Within r2SCAN, ordered ZnS0.5Se0.5 (space group P-4m2, #115) (at 1.5 GPa) (remark: without LO-TO splitting) is found to have a maximum zone-center phonon frequency (no LO-TO splitting) of 326 cm⁻¹. Within HSE06, Au2CdSiSe3Te (space group Cm, #8) is found to have a computed E_g (direct) of 0.778 eV. IrCu4Al3 (space group P3m1, #156) was studied in PBEsol, where its intrinsic resistivity at 300 K equals 15.9 micro-ohm cm. Within PBEsol, ordered Hf0.75Ti0.25N (space group Pmm2, #25) is found to have an E_f of -1.82 eV/atom. Within HSE06, MoPt2-type WPt2 (+2% biaxial strain in the (001) plane) is found to have a lowest zone-center optical phonon frequency (negative if imaginary) of 101.8 cm⁻¹. Si3C (space group P-3m1, #164) (+3% uniaxial strain along [11-20]) was studied in PBEsol, where its density of states N(E) averaged over approximately E_F ± 0.2 eV equals 0.198 states/eV per atom, its E_strain equals 5.308 meV/atom and its σ (uniaxial, tension positive) equals 4.027 GPa. Within r2SCAN+SOC, CuAuSn (space group R-3m, #166) (on the lattice of CuInSn) is found to have a density of states N(E) averaged over approximately E_F ± 0.2 eV of 0.374 states/eV per atom. ZnAlInTiO6 (space group R3, #146) was studied in r2SCAN, where its ε_s equals 19.6.